First-principles data

tetragonal Mg2 Pt3 Y1 (P4/mmm, no. 123); r²SCAN; states at Fermi level with spin-orbit coupling 0.28 per eV per atom; cohesive energy with spin-orbit coupling 4.77 eV/atom
orthorhombic Au6 Ba1 Ca2 (Immm, no. 71); r²SCAN; states at Fermi level with spin-orbit coupling 0.26 per eV per atom
orthorhombic Bi3 Er5 (Pnma, no. 62); r2SCAN+rVV10; states at Fermi level with spin-orbit coupling 0.67 per eV per atom
orthorhombic Eu5 S12 Sn3 (Pmc2₁, no. 26); r²SCAN; states at Fermi level with spin-orbit coupling 1.27 per eV per atom
tetragonal Ta5 W3 (P4/mmm, no. 123); r²SCAN; states at Fermi level with spin-orbit coupling 0.87 per eV per atom; cohesive energy with spin-orbit coupling 7.63 eV/atom
tetragonal Ir1 Pd3 (I4/mmm, no. 139); r²SCAN; states at Fermi level with spin-orbit coupling 1.32 per eV per atom
orthorhombic Mg1 Rh3 Sn2 (Cmmm, no. 65); r²SCAN; states at Fermi level with spin-orbit coupling 0.30 per eV per atom
monoclinic C2 Mn1 S4 Ta4 (P2/m, no. 10); r²SCAN; states at Fermi level with spin-orbit coupling 0.26 per eV per atom; cohesive energy with spin-orbit coupling 6.49 eV/atom
orthorhombic La1 Sc4 Te6 (Cmcm, no. 63); r2SCAN+rVV10; states at Fermi level with spin-orbit coupling 0.50 per eV per atom
tetragonal Cu5 Pd2 Pt1 (I4/mmm, no. 139); r²SCAN; states at Fermi level with spin-orbit coupling 0.35 per eV per atom
Sr3Au2As4 (C2/m); r2SCAN+rVV10; states at Fermi level with spin-orbit coupling 0.10 per eV per atom
Sr2La3Sn4 (P21/c); r²SCAN; states at Fermi level with spin-orbit coupling 0.35 per eV per atom